Calculated properties

Q: What does HSE06 on r²SCAN geometries give for an O atom (bonded to 3 In and 1 Zn; to 3 In without the defect; 3.51 Å from the defect) at interstitial H (charge +1; as a hydroxyl; nearest metals Zn at 2.6 Å, In at 2.7 Å, In at 2.8 Å, Ga at 3.2 Å and Ga at 3.2 Å) in low-density a-InGaZnO4 model with ρ = 5.53 g·cm⁻³ (remark: such values missed their lab check; a learned potential made the glass; includes a lasting rearrangement of the glass)?
A: The ¹⁷O quadrupole coupling constant (C_Q) is 2.13 MHz.